Simulation summary

When montroydite (HgO) is calculated with r2SCAN+D3(BJ), the median energy of the optical transitions is 5.707 eV.
When orthorhombic CsSr₂BiO₅ (space group Immm) is calculated with DFT (r2SCAN), the median energy of the optical transitions is 8.056 eV.
We ran hybrid DFT (HSE06) on tetragonal NaCd₂InS₄ (space group I4̄2m) and found that its median energy of the optical transitions is 6.874 eV.
When orthorhombic TeO₂ (space group Pmc2₁) is calculated with G0W0+BSE, the median energy of the optical transitions is 6.352 eV.
We ran DFT (PBEsol) on tetragonal BaGeN₂ (space group I4̄2d) and found that its median energy of the optical transitions is 6.164 eV.
We ran DD-RSH-CAM on CsMgAgS2 (space group Cmme) and found that its median energy of the optical transitions is 8.302 eV.
When Rh4P4Se3S (space group R3) is calculated with HSE03, the median energy of the optical transitions is 3.848 eV.
When monoclinic TeSe₃O₈ (space group Pm) is calculated with RS-DDH, the median energy of the optical transitions is 8.928 eV.
When ScIn3Cr2O12 (space group Amm2) is calculated with evGW0@PBEsol, the median energy of the optical transitions is 8.191 eV.
When orthorhombic Cu₂GeSe₃ (space group Cmc2₁) is calculated with HLE16, the median energy of the optical transitions is 2.635 eV.
When Hf(Zr) in monoclinic ZrTeSe₄ (space group P2/m) (on 1 of 4 sublattice sites) is calculated with rev-vdW-DF2, the median energy of the optical transitions is 2.311 eV.
When trigonal Sr₃Al₃Ge₂NbO₁₄ (space group P321) is calculated with DFT (PBEsol), the median energy of the optical transitions is 9.533 eV.
When FeSi-type OsSi is calculated with HSEsol, the median energy of the optical transitions is 4.296 eV.
We ran PBEsol0 on monoclinic Sn₂Ge₃STe₄ (space group Cm) and found that its median energy of the optical transitions is 3.020 eV.
When corundum-type In₂O₃ (space group R3̄c) is calculated with DFT (r2SCAN), the median energy of the optical transitions is 8.296 eV.
When monoclinic Mg₃SnSSe₃ (space group Cm) is calculated with OFR2, the median energy of the optical transitions is 4.381 eV.